Computed values

According to HSE06, orthorhombic CrHf₂N (space group No. 71) (remark: doubtful: it relaxed to a cell whose proportions differ from the given one's by over 8%) has a calculated band gap of 0.00 eV.

At the r²SCAN level, tetragonal MoY₂O₆ (space group No. 121) shows a calculated band gap of 3.93 eV.

According to LDA+SOC, L12 PdNi₃ (space group No. 221) has a calculated band gap of 0.00 eV.

According to AM05, trigonal Al₃Ru₂ (space group No. 164) has a calculated band gap of 0.00 eV.